With SCAN, we obtain for Y2Sc2InN5 in C2/m (remark: doubtful: it includes the strain energy of another functional's geometry) an E_form of -1.64 eV per atom. Calculations on YMn6Ge6 in P6/mmm with PBE yield an E_form of -0.31 eV per atom. With r²SCAN, we obtain for Co2HfSi2 in I4/mmm (+0.8% [001] uniaxial strain) a near-Fermi-level density of states (DOS, window half-width ≈ 0.2 eV) of 0.408 states/eV per atom. Calculations on Co6HfSiGe5 in P6mm with PBEsol yield a near-Fermi-level density of states (DOS, window half-width ≈ 0.4 eV) of 0.669 states/eV per atom. With CHGNet 0.3.0 (machine-learned potential), we obtain for Ni2PdIn3 in Cmmm (+2% (001) biaxial strain) a cell volume per atom of 19.0 Å^3/atom. With r²SCAN, we obtain for YBiGaN3 in P3m1 an average electron effective mass of 0.18 m₀. With PBEsol, we obtain for lanthanum tantalate (LaTaO4) in P-4m2 a lowest q = 0 optical phonon frequency ν_opt (minus sign if imaginary) of -203.8 cm-1. Calculations on CrTiCN in P4/mmm (-3% axial strain along [100] at fixed cross-section) with LDA (remark: not the ground state) yield a near-Fermi-level density of states (DOS, window half-width ≈ 0.2 eV) of 0.842 states/eV per atom, a Fermi-surface average of vF of 3.173 10⁵ m/s, a degree of spin polarisation around EF of 35.16 % and a strain energy of 12.47 meV atom⁻¹. Calculations on a free-standing 2D crystal of molybdenum diselenide (MoSe2) with PBEsol yield an electron affinity (EA) of 3.76 eV. Calculations on In3Al3Sb3PAs2 in Cm (at 1 GPa) with PBEsol yield an a-axis lattice constant of 15.89 Å, a cell length b of 4.235 Å, a c-axis lattice parameter of 10.15 Å, a density of 4.913 g/cc, a mean distance to the closest neighbouring atom of 2.550 Å and a d_min(Al–first shell) of 2.399 Å. With LDA, we obtain for Sr4Al2PN in Amm2 (using the Sr4In2PN cell parameters) (remark: doubtful: the average over energy may be far from the value at the Fermi level itself, and can even change the other way) a near-Fermi-level density of states (DOS, window half-width ≈ 0.2 eV) of 0.515 states/eV per atom. Calculations on beta-rhenium tetrachloride (+1% [001] uniaxial strain) with PBE yield a calculated minimum direct band gap of 0.353 eV. Experiment gives MnS (NaCl structure, Fm-3m) a Debye temperature of 420 K (from elastic constants, from measured elastic constants). Calculations on MnS in P63/mmc with PET-OMat-S (machine-learned potential) yield a Voigt–Reuss–Hill shear modulus of 31.28 GPa, an isotropic Young's modulus in the Voigt–Reuss–Hill (VRH) scheme of 75.48 GPa, a νH of 0.206, a polycrystalline longitudinal sound velocity of 4.204 km/s, a S-wave velocity of the polycrystalline material of 2.557 km/s and a θD from elastic constants of 340.3 K. Calculations on SnGeSb2TeSe4 in Cm with revTPSS (remark: doubtful: it includes the strain energy of another functional's geometry) yield an E_form of -0.24 eV per atom. Calculations on LaLuAl2O6 in P-3m1 (external pressure of 3 GPa) with r²SCAN yield an average electron effective mass of 0.40 m₀. Calculations on calcium carbonate (CaCO3) in Pnma with SCAN (remark: doubtful) yield a hole effective mass (harmonic mean over directions) of 2.769 m₀. With PBE, we obtain for TiNbO4 in I-4m2 a near-Fermi-level density of states (DOS, window half-width ≈ 0.2 eV) of 0.748 states/eV per atom. Calculations on In3AlB2P6 in Cm with HSE06@PBE yield a calculated energy gap of 1.05 eV. With rev-vdW-DF2, we obtain for Zr2TiMoTe8 in P2/m a density of 6.812 g/cc, a mean distance to the closest neighbouring atom of 2.802 Å, an a-axis lattice constant of 6.562 Å, a cell length b of 3.776 Å, a c-axis lattice parameter of 13.25 Å and a ∠(a, c) of the conventional cell of 90.07 °. Calculations on WCr3O12 in Pm with r²SCAN+rVV10 (remark: doubtful: it includes the strain energy of another functional's geometry) yield an E_form of -1.74 eV per atom. With PBE, we obtain for Ge7Sn in P3m1 (+3% biaxial strain in the (0001) plane) (remark: doubtful) a strain energy of 17.22 meV atom⁻¹. With PBEsol, we obtain for rhombohedral neodymium oxyfluoride (-1.5% (0001) biaxial strain) a strain along the (0001) plane normal of 1.478 %. With GFN1-xTB (tight binding), we obtain for Ga4AlP5 in R3m (-2.25% (0001) biaxial strain) a strain energy of 11.36 meV atom⁻¹ and a mean in-plane stress (negative in compression) of -3.779 GPa. With SevenNet-0 (machine-learned potential), we obtain for monoclinic cesium hydrogen sulfate (-1.6% [100] uniaxial strain) a strain energy of 0.273 meV atom⁻¹ and a tension-positive uniaxial stress of -0.329 GPa.